Within r²SCAN-D4/SMD//B3LYP-D4, the reaction of the F⁻ anion with InCl$_{2}$(H$_{2}$O)–NHIn(OH)$_{2}$(H$_{2}$O) (model compound for InN) that cleaves the In–N linkage in water (3 additional explicit H₂O, etchant at 1 mol L⁻¹, path starting with binding of the new group at the metal center) (remark: this method missed its lab check; the change with temperature is unreliable; the metal has fewer neighbors than in many solids, so may react far more easily than its film; the metal may hold too few waters; ωB97M-V's barriers on metals are below measured ones; forms with a further bridge, which can be much lower, were left out) is found to have a log10 of the reaction rate per bond in 1/s from the Eyring equation at 80 °C with 1 M etchant of 2.8.

Within ωB97M-V/C-PCM//B3LYP-D4, the aqueous cleavage of the Ge-Si bond of GeH2(SiH3)-SiH3 (a cluster model of SiGe) by HF (no further explicit waters, etchant at 1 mol/L, direct path with no adduct) (remark: this method missed its lab check; the change with temperature is unreliable; ωB97M-V's barriers for Ge and SiGe are far above those from measured etch rates) is found to have a log10 of the reaction rate per bond in 1/s from the Eyring equation at 80 °C with 1 M etchant of -18.4.

Within LC-ωPBE-D3(BJ)/SMD//B3LYP-D4, the aqueous cleavage of the Sc-O bond of Sc(OH)2(H2O)-OSc(OH)2(H2O) (a cluster model of Sc2O3) by acid hydrolysis with H3O⁺ (3 further explicit waters, etchant at 1 mol/L, hydrolysis) (remark: this method missed its lab check; the change with temperature is unreliable; the metal has fewer neighbors than in many solids, so may react far more easily than its film; the metal may hold too few waters; ωB97M-V's barriers on metals are below measured ones; forms with a further bridge, which can be much lower, were left out) is found to have a log10 of the reaction rate per bond in 1/s from the Eyring equation at 80 °C with 1 M etchant of 5.9 and a log10 of the reaction rate per bond in 1/s from the Eyring equation at 160 °C with 1 M etchant of 7.0.

Within r²SCAN-D4/SMD//B3LYP-D4, the aqueous cleavage of the Si-O bond of Si(OH)3-OC2H5 (a cluster model of deposited SiO2) by water (helped by H3PO4) (3 further explicit waters, etchant at 1 mol/L, associative path) (remark: this method missed its lab check; the change with temperature is unreliable) is found to have a log10 of the reaction rate per bond in 1/s from the Eyring equation at 80 °C with 1 M etchant of 2.1 and a log10 of the reaction rate per bond in 1/s from the Eyring equation at 160 °C with 1 M etchant of 2.0.

the aqueous cleavage of the Si-N bond of Si(OSi(OH)3)(OH)2-NHSiH3 (a cluster model of nitride with silica on it) by HF with H3PO4 (associative route in 1 M pre-associated etchant with 3 extra explicit solvent waters) was studied in r²SCAN-D4/SMD//B3LYP-D4 (remark: this method missed its lab check; the change with temperature is unreliable; ωB97M-V's Si-N barriers are far below those from measured etch rates), where its log10 k (Eyring, per bond, k in s⁻¹, 80 °C, 1 M preassociated etchant) equals 9.0 and its log10 k (Eyring, per bond, k in s⁻¹, 160 °C, 1 M preassociated etchant) equals 7.4.

Within r²SCAN-D4/SMD//B3LYP-D4, Si–O bond cleavage in SiF$_{3}$-OZr(OH)$_{3}$ (zirconium silicate cluster model) by H$_{3}$PO$_{4}$ in aqueous solution (3 additional explicit water molecules, 1 M etchant, associative mechanism) (remark: this method missed its lab check; the change with temperature is unreliable; rough, as its top isn't a saddle; the metal has fewer neighbors than in many solids, so may react far more easily than its film; the metal may hold too few waters; forms with a further bridge, which can be much lower, were left out) is found to have a log10 of the reaction rate per bond in 1/s from the Eyring equation at 80 °C with 1 M etchant of 4.5 and a log10 of the reaction rate per bond in 1/s from the Eyring equation at 160 °C with 1 M etchant of 6.2.

the splitting of Si(OSiH$_{3}$)(SiH$_{3}$)$_{2}$-SiH$_{3}$ (a cluster standing in for silicon buried under its native oxide film) at its Si-Si bond by OH⁻ dissolved in water (3 additional explicit water molecules, 1 M etchant, associative mechanism) was studied in LC-ωPBE-D3(BJ)/SMD//B3LYP-D4 (remark: this method missed its lab check; the change with temperature is unreliable), where its log10 of the reaction rate per bond in 1/s from the Eyring equation at 80 °C with 1 M etchant equals 5.2.

Within r²SCAN-D4/SMD//B3LYP-D4, the aqueous cleavage of the Ge-O bond of GeH(SiH3)2-OH (a cluster model of SiGe) by OH⁻ (3 further explicit waters, etchant at 1 mol/L, associative path) (remark: this method missed its lab check; the change with temperature is unreliable) is found to have a log10 of the reaction rate per bond in 1/s from the Eyring equation at 80 °C with 1 M etchant of 6.5.

Within ωB97M-V/C-PCM//B3LYP-D4, the aqueous cleavage of the Zr-N bond of Zr(OH)3-NHZr(OH)3 (a cluster model of the oxidised surface of a nitride of Zr) by OH⁻ (3 further explicit waters, etchant at 1 mol/L, hydrolysis) (remark: this method missed its lab check; the change with temperature is unreliable; the metal has fewer neighbors than in many solids, so may react far more easily than its film; the metal may hold too few waters; ωB97M-V's barriers on metals are below measured ones; forms with a further bridge, which can be much lower, were left out) is found to have a log10 of the reaction rate per bond in 1/s from the Eyring equation at 80 °C with 1 M etchant of 2.8.

Within PBE0-D3(BJ)/SMD//B3LYP-D4, the wet-etch step in which HF in water breaks the Si-O bond of the SiO$_{2}$ cluster model Si(OH)$_{3}$-OSi(OH)$_{3}$ (4 additional explicit water molecules, 1 M etchant, associative mechanism) (remark: this method missed its lab check; the change with temperature is unreliable) is found to have a log10 of the reaction rate per bond in 1/s from the Eyring equation at 80 °C with 1 M etchant of 2.9.

Within r²SCAN-D4/SMD//B3LYP-D4, the breaking of the silicon-silicon bond in SiH$_{2}$F-SiH$_{3}$ (a molecular model of silicon) by the NH$_{2}$O⁻ ion in water (3 additional explicit water molecules, 1 M etchant, associative mechanism) (remark: this method missed its lab check; the change with temperature is unreliable; rough, as its top isn't a saddle) is found to have a log10 of the reaction rate per bond in 1/s from the Eyring equation at 80 °C with 1 M etchant of 2.3.

aqueous-phase rupture of the Ti–O linkage in Ti(OH)$_{3}$-OTi(OH)$_{3}$, a cluster mimicking TiO$_{2}$, by HF$_{2}$⁻ in the presence of NH$_{4}$⁺ (reactants plus 3 explicit H2O, preformed etchant complex conc. 1 M, incoming group attaches to the metal first) was studied in r²SCAN-D4/SMD//B3LYP-D4 (remark: this method missed its lab check; the change with temperature is unreliable; B3LYP-D4 and ωB97M-V disagree, so the saddle may be misplaced; the metal has fewer neighbors than in many solids, so may react far more easily than its film; the metal may hold too few waters; ωB97M-V's barriers on metals are below measured ones; forms with a further bridge, which can be much lower, were left out), where its log10 k (Eyring, per bond, k in s⁻¹, 80 °C, 1 M preassociated etchant) equals 5.2.